First-principles data

Within r2SCAN, spinel CdCr2S4 [Fd-3m] is found to have a unit-cell edge length a of 10.29 Å, a ρ_calc of 4.207 g/cc and a mean nearest-neighbour (NN) spacing of 2.435 Å. When it is measured, a = 10.21 Å (spinel) and the density is 4.26 g/cm³ (spinel, X-ray).